DFT results

* rhombohedral InBBi$_{2}$ (R3m, #160): DFT-PBE DOS within ~0.2 eV of E$_{F}$ 0.541 states/eV per atom, mean Fermi speed 6.218 10⁵ m/s
* orthorhombic TiCu (Amm2, #38), -2% uniaxial strain along [100]: DFT-r2SCAN DOS within ~0.2 eV of E$_{F}$ 0.952 states/eV per atom, energy relative to the unstrained structure 2.221 meV per atom, uniaxial stress (tension positive) -2.311 GPa
* tetragonal Hf$_{3}$BC$_{2}$ (I4/mmm, #139), at 8 GPa: DFT-PBEsol DOS within ~0.2 eV of E$_{F}$ 0.260 states/eV per atom
* HfZrN2 (P4/mmm), -1.5% uniaxial strain along [110]: DFT-r2SCAN DOS within ~0.2 eV of E$_{F}$ 0.307 states/eV per atom, mean Fermi speed 10.16 10⁵ m/s
* rhombohedral ordered CuCl$_{0.5}$I$_{0.5}$ (R$\bar{3}$m, #166): DFT-PBEsol (remark: doubtful) DOS within ~0.2 eV of E$_{F}$ 0.202 states/eV per atom
* MnTe (P63/mmc), at 2 GPa: DFT (LDA) (remark: doubtful) DOS within ~0.2 eV of E$_{F}$ 0.344 states/eV per atom
* trigonal In$_{2}$GaNAs$_{2}$ (P3m1, #156): PW91 DOS within ~0.2 eV of E$_{F}$ 0.108 states/eV per atom
* InAu2Tb (Fm-3m, no. 225): DFT (LDA) DOS within ~0.2 eV of E$_{F}$ 2.470 states/eV per atom, mean Fermi speed 1.502 10⁵ m/s, spin polarization around the Fermi energy -82.50 %, maximum atom-resolved spin moment 5.838 μB
* tetragonal Ba$_{2}$ZrNbO$_{6}$ (P4/mmm, #123), -1% uniaxial strain along [100]: DFT-PBE DOS within ~0.2 eV of E$_{F}$ 0.234 states/eV per atom, energy relative to the unstrained structure 1.141 meV per atom, uniaxial stress (tension positive) -2.673 GPa
* hexagonal Nb$_{2}$SiAs (P6$_{3}$/mmc, #194): DFT-PBEsol DOS within ~0.2 eV of E$_{F}$ 0.419 states/eV per atom
* cubic NiV$_{2}$ (Fm$\bar{3}$m, #225): DFT-PBEsol DOS within ~0.2 eV of E$_{F}$ 1.820 states/eV per atom, mean Fermi speed 2.450 10⁵ m/s, elastic tensor component C$_{11}$ 199.9 GPa, elastic tensor component C$_{12}$ 161.0 GPa, elastic tensor component C$_{44}$ -8.27 GPa
* Fe2Co3Pt3 (P-4m2), +1.2% uniaxial strain along [001]: DFT-PBEsol DOS within ~0.2 eV of E$_{F}$ 0.841 states/eV per atom, spin polarization around the Fermi energy -55.91 %, maximum atom-resolved spin moment 3.020 μB
* MnPtNi2 (Pmmm), -0.5% uniaxial strain along [001]: DFT-PBE DOS within ~0.2 eV of E$_{F}$ 1.185 states/eV per atom, mean Fermi speed 2.369 10⁵ m/s, spin polarization around the Fermi energy -19.04 %, maximum atom-resolved spin moment 3.502 μB, energy relative to the unstrained structure 0.179 meV per atom, uniaxial stress (tension positive) -1.145 GPa
* rhombohedral FePtPdNi (R3m, #160): DFT-PBEsol DOS within ~0.2 eV of E$_{F}$ 1.004 states/eV per atom, mean Fermi speed 3.459 10⁵ m/s, spin polarization around the Fermi energy -47.27 %, maximum atom-resolved spin moment 2.832 μB
* tetragonal BaNi2As2 (I4/mmm), +2.4% uniaxial strain along [110], other dimensions held: DFT-PBE DOS within ~0.2 eV of E$_{F}$ 0.739 states/eV per atom
* La2In (P63/mmc), on the lattice of Gd2In: revPBE DOS within ~0.2 eV of E$_{F}$ 1.266 states/eV per atom
* monoclinic ordered Al$_{0.25}$Ga$_{0.75}$P$_{0.5}$Sb$_{0.5}$ (Cm, #8): WC DOS within ~0.2 eV of E$_{F}$ 0.320 states/eV per atom
* tetragonal Cu$_{6}$InSn (P4/mmm, #123), on the lattice of Ag6InSn: DFT (LDA) (remark: doubtful) DOS within ~0.2 eV of E$_{F}$ 0.411 states/eV per atom
* cubic RhPtCuAl (F$\bar{4}$3m, #216), at 6 GPa: DFT-PBEsol DOS within ~0.2 eV of E$_{F}$ 0.671 states/eV per atom, mean Fermi speed 4.063 10⁵ m/s
* tetragonal WGeSi (I4mm, #107), +1.5% biaxial strain in the (001) plane: DFT-PBE DOS within ~0.2 eV of E$_{F}$ 0.161 states/eV per atom, mean Fermi speed 4.623 10⁵ m/s, energy relative to the unstrained structure 8.720 meV per atom, average in-plane stress (tensile positive) 6.187 GPa
* monoclinic ordered NiGe$_{0.25}$Si$_{0.75}$ (Pm, #6): rSCAN DOS within ~0.2 eV of E$_{F}$ 0.284 states/eV per atom
* orthorhombic TaSi$_{3}$C$_{2}$Ge$_{2}$ (Cmm2, #35), at 5 GPa: DFT-PBEsol DOS within ~0.2 eV of E$_{F}$ 0.316 states/eV per atom
* hexagonal PbCdS$_{2}$ (P$\bar{6}$m2, #187): SCAN (remark: doubtful) DOS within ~0.2 eV of E$_{F}$ 0.207 states/eV per atom
* hexagonal Fe$_{7}$Ni (P$\bar{6}$m2, #187), -3% uniaxial strain along [0001]: LAK DOS within ~0.2 eV of E$_{F}$ 0.828 states/eV per atom, spin polarization around the Fermi energy -73.47 %, maximum atom-resolved spin moment 2.653 μB